The Ga_Al-N_i complex in wurtzite AlN (P6_3mc) (charge +2, spin 1/2, about C1 symmetry, nucleus: Al with 5 N at 1.85 to 2.27 Å, 1.94 Å from the atom with the most spin) was studied in HSE06 (remark: the isotropic part lacks core polarization), where its a_iso(²⁷Al) equals 3.81 MHz and its ²⁷Al dipolar hyperfine coupling b (A∥ = a_iso + 2b) equals 3.47 MHz.
Hf on Al's site next to Zr on Al's site in α-Al2O3 (R-3c) (charge -1, spin 1/2, about C1 symmetry, nucleus: Al with 6 O at 1.82 to 1.99 Å, 3.5 Å from the atom with the most spin) was studied in HSE06 (remark: the isotropic part lacks core polarization), where its a_iso(²⁷Al) equals 23.2 MHz and its ²⁷Al dipolar hyperfine coupling b (A∥ = a_iso + 2b) equals 0.42 MHz.
Within PBEsol on HSE06 geometries, the Al_Hf-Y_Hf complex in orthorhombic HfO2 (Pca2_1) (charge -1, spin 1/2, about C1 symmetry, nucleus: Al with 6 O at 1.90 to 2.04 Å, part of the defect, 1.9 Å from the atom with the most spin) (remark: this charge is never the stable one; the electron may be partly the host's own; the isotropic part lacks core polarization) is found to have an a_iso(²⁷Al) of -24.5 MHz and a ²⁷Al dipolar hyperfine coupling b (A∥ = a_iso + 2b) of 0.80 MHz.